chalcopyrite ZnGeAs2 [I-42d], (110) surface, 6.1 Å film by PBEsol => surface energy 0.74 J/m2